Simulation summary

At the r2SCAN+rVV10 level, glassy Si18.9Ca15.1P3.8O62.3 (remark: a learned potential made the glass) shows a density of 2.742 g/cm³, a Young's modulus of 71.2 GPa, a mean coordination of the cations of 4.90, a mean bond length of 2.005 Å and a formation energy of -3.11 eV/atom.

At the r2SCAN+rVV10 level, glassy Zr24.2Y7.3Hf3.1O65.5 (remark: a learned potential made the glass) shows a density of 5.798 g/cm³, a Young's modulus of 140 GPa, a mean coordination of the cations of 6.54, a mean bond length of 2.170 Å and a formation energy of -3.72 eV/atom.

At the r²SCAN level, amorphous Zn61In39 oxide (remark: a learned potential made the glass) shows a static dielectric constant of 14.5.

At the r2SCAN with HSE06's shift level, glassy Ta11.6Bi4.5Te16.1O67.8 (remark: a learned potential made the glass) shows a calculated Tauc gap of 3.86 eV and a refractive index at 633 nm of 2.213.

At the r2SCAN+rVV10 level, glassy Ta22.1Al9O68.8 (remark: a learned potential made the glass) shows a density of 6.603 g/cm³, a Young's modulus of 98.4 GPa, a mean coordination of the cations of 5.20, a mean bond length of 1.914 Å and a formation energy of -3.06 eV/atom.

According to r²SCAN, glassy Pb17.4Bi15.2Ga10.9O56.5 (remark: a learned potential made the glass) has a static dielectric constant of 21.2.

According to r²SCAN, melt-quenched amorphous iron-nickel-scandium-phosphorus (66 at.% Fe, 14 at.% Ni, 10 at.% Sc and 10 at.% P) (remark: a learned potential made the glass) has a density of 6.827 g/cm³, a mean coordination of 12.3, a mean bond length of 2.625 Å and a formation energy of -0.111 eV/atom.

According to r²SCAN, amorphous Si35Al28B20Mg17 oxide (remark: a learned potential made the glass) has a static dielectric constant of 5.75.